First-principles data

- reaction N2* → 2 N* on Si-terminated ZrSi2(021) (axes c < a < b): r2SCAN+rVV10//rev-vdW-DF2 (remark: the same calculation in rev-vdW-DF2 missed its lab check) activation energy from the adsorbed reactant 1.13 eV, saddle-point energy with respect to the gaseous reactant 0.78 eV
- reaction Ti(NH2)CpCl* → TiCpCl* + NH2* on N/Ti-terminated TiN(100): r2SCAN+rVV10//rev-vdW-DF2 (remark: the same calculation in rev-vdW-DF2 missed its lab check) activation energy from the adsorbed reactant 1.16 eV
- reaction AlH(N(CH3)2)* → AlH* + N(CH3)2* on Al-terminated θ-CuAl2(001): RPBE//rev-vdW-DF2 (remark: the surface itself rearranges) activation energy from the adsorbed reactant 0.85 eV
- the reaction SiClOC(CH3)(CHC(CH3)(O))* → SiOC(CH3)(CHC(CH3)(O))* + Cl* on Si-terminated IrSi(011) (axes b < a < c): rev-vdW-DF2 (remark: this method missed its lab check) activation energy from the adsorbed reactant 0.42 eV
- reaction N2H4* → 2 NH2* on Mo(110) precovered with 1.7 PhEt per nm², 1.75 nm² cell, PhEt: ethylbenzene: rev-vdW-DF2 (remark: this method missed its lab check on clean surfaces' barriers; the search may have missed a lower arrangement of the layer) activation energy from the adsorbed reactant 0.30 eV, reverse activation barrier from the separately adsorbed products 3.13 eV
- *CH₂C(CH)OH → *CH₂C(CH)O + *H over Ru(101̄5): RPBE//rev-vdW-DF2 activation energy from the adsorbed reactant 0.45 eV
- SiCl₂OH* → SiCl₂* + OH* on Si-terminated Mo₃Si(110): optB88-vdW//rev-vdW-DF2 (remark: the same calculation in rev-vdW-DF2 missed its lab check) activation energy from the adsorbed reactant 0.67 eV
- CH₂NH₂* → CHNH₂* + H* on the Si-terminated C54-TiSi₂(111) surface: RPBE//rev-vdW-DF2 activation energy from the adsorbed reactant 1.21 eV
- the reaction CH3CH2OH* → CH3CHOH* + H* on Rh(111) precovered with 6.0 Cl per nm², 1.01 nm² cell: RPBE//rev-vdW-DF2 activation energy from the adsorbed reactant 1.14 eV, reverse activation barrier from the separately adsorbed products 0.44 eV, transition-state destabilization relative to the clean surface, both energies referenced to the gas (positive = less stable) 0.36 eV
- CH₃N(CH)CH₃(a) → CH₃N(C)CH₃(a) + H(a) on NiAl(110)-Al/Ni: optB88-vdW//rev-vdW-DF2 (remark: the same calculation in rev-vdW-DF2 missed its lab check) activation energy from the adsorbed reactant 0.93 eV
- surface step SiHOC(CH₃)(CHC(CH₃)(O))* → SiOC(CH₃)(CHC(CH₃)(O))* + H* on the Ir(211) surface: r2SCAN+rVV10//rev-vdW-DF2 (remark: the same calculation in rev-vdW-DF2 missed its lab check) activation energy from the adsorbed reactant 0.88 eV
- loss of one H atom from adsorbed SiH₂Br to the surface, forming SiHBr* and H*, on Si-terminated WSi₂(112) in the tetragonal phase: RPBE//rev-vdW-DF2 (remark: the surface itself rearranges) activation energy from the adsorbed reactant 0.59 eV